Calculated properties

[optPBE-vdW] CoCuAl5 (R3m, #160): density of states within about 0.2 eV of the Fermi level = 0.431 states/eV per atom, spin polarisation near the Fermi level = -12.03 %, largest spin moment on one atom = 0.590 μB
[SOGGA] Hf3Zr2CN4 (R3m, #160), neutral nitrogen vacancy (site 2 of 4), pure-element reservoirs, 30-atom supercell (remark: doubtful: it includes the strain energy of another functional's geometry): defect formation energy = 3.4 eV
[WC] YCoAl5 (P4/mmm, #123): density of states within about 0.4 eV of the Fermi level = 0.314 states/eV per atom
[r2SCAN+SOC] TaNb2W3 (P4/mmm, #123), (101) facet, thickness t = 12.2 Å: density of states within about 0.2 eV of the Fermi level = 0.811 states/eV per atom
[HISS] ScFe4Si2 (P42/mnm, #136), (001) facet, thickness t = 5.6 Å (remark: doubtful: it includes the strain energy of another functional's geometry): surface energy = 1.5 J/m2
[r2SCAN meta-GGA] Pd5In2Ge (Pbam, #55), (100) facet, thickness t = 14.0 Å: density of states within about 0.2 eV of the Fermi level = 0.361 states/eV per atom
[PBEsol+SOC] MnCu2Ga (Fm-3m, #225), (110) facet, thickness t = 4.1 Å: surface energy = 1.5 J/m2
[r2SCAN+rVV10] SiSe2 (P21/c), Ru substituting for Si (site 2 of 2), 1 in 8: lattice constant a = 6.302 Å, lattice constant b = 16.91 Å, lattice constant c = 6.247 Å, mean distance from the doped site to its 4 nearest neighbours = 2.377 Å, change in volume per atom = 0.029 %
[optB88-vdW] cubic ZrC, cadmium replacing zirconium, substitution level 1/16: density of states within about 0.4 eV of the Fermi level = 0.250 states/eV per atom
[r2SCAN+SOC] Cd2Hg2Se3Te (P3m1), Sb substituting for Se (next to 1 Cd and 3 Hg), 1 in 12 (remark: doubtful: it includes the strain energy of another functional's geometry): substitution energy = 1.4 eV
[vdW-DF3-opt2] Zr3Sn (Pm-3m): density of states within about 0.4 eV of the Fermi level = 1.255 states/eV per atom
[r2SCAN meta-GGA] Ba4Au5Ge3 (Cm, #8), neutral gold antisite on the germanium site (next to 2 Au and 1 Ge), cell size N_atoms = 36: mean outward shift of the defect site's first shell of neighbours = 0.223 Å, largest shift of a host atom = 0.268 Å
[DSH] BaScAuTe3 (Cmcm, #63), sulfur replacing tellurium (3-fold site), substitution level 1/18: theoretical widest gap near the Fermi level = 1.325 eV, theoretical gap between filled and empty levels = 1.325 eV
[HSE06 hybrid DFT] TiAgAl2 (I-4m2), (100) surface, 3.9 Å film: density of states within about 0.2 eV of the Fermi level = 0.766 states/eV per atom
[DFT-LDA] Cu2Sn3 (P63/mmc), (0001) surface, 18.8 Å film (remark: doubtful: it includes the strain energy of another functional's geometry): surface energy = 0.8 J/m2
[r2SCAN meta-GGA] Ge-I, lithium substitutional, 6.25% Li-doped: mean distance from the doped site to its 4 nearest neighbours = 2.756 Å, change in volume per atom = -0.417 %
[DFT-LDA] In4S3Se3 (Cm, #8), neutral indium vacancy (site 1 of 4), cell size N_atoms = 30 (remark: doubtful): theoretical widest gap near the Fermi level = 0.341 eV
[LAK] LiGeBiTe3 (P3m1, #156), (11-20) facet, thickness t = 6.4 Å: electron affinity = 4.1 eV
[r2SCAN meta-GGA] HfGe2BiO8 (I-4m2, #119): lattice constant a = 6.825 Å, lattice constant c = 6.378 Å, density = 7.385 g/cm³, mean distance to the nearest neighbour = 1.823 Å, shortest distance between two atoms = 1.748 Å
[r2SCAN meta-GGA] La4Y2C3Se3 (C2/m, #12): bulk modulus = 87 GPa
[r2SCAN meta-GGA] Mn4Co8Zn3In (Pm-3m, #221) (remark: doubtful): energy of formation = 0.0 eV/atom
[r2SCAN meta-GGA] ScNi2B (P3212), Pt substituting for Ni, 1 in 18: theoretical gap between filled and empty levels = 0.000 eV
[r2SCAN meta-GGA] InWO4F (C2/m), neutral W vacancy, 42-atom cell (remark: doubtful: this method may have relaxed the cell to another structure than the given one): largest spin moment on one atom = 1.568 μB
[HSE06 hybrid DFT] K2PdF4 (P4/mmm, #123), neutral palladium vacancy, cell size N_atoms = 28 (remark: doubtful): theoretical widest gap near the Fermi level = 2.335 eV